Calculations on an oxygen divacancy in monoclinic hafnium oxide (space group #14) (charge -1, spin 1/2, on the O site with 4 Hf at a mean 2.20 Å and the O site with 4 Hf at a mean 2.20 Å, about Ci symmetry, nucleus: Hf with 7 O at 2.04 to 2.24 Å, 4.05 Å from the atom with the most spin, mean of 2 alike) with DD-PBE0 on HSE06 geometries (remark: hardly checked against measurements for such a metal; the orbital term is left out, and may be large; the isotropic part lacks core polarization) yield an isotropic hyperfine coupling constant of ¹⁷⁷Hf of 4.65 MHz and a dipolar ¹⁷⁷Hf hyperfine coupling constant T (A∥ = a_iso + 2T) of -0.10 MHz.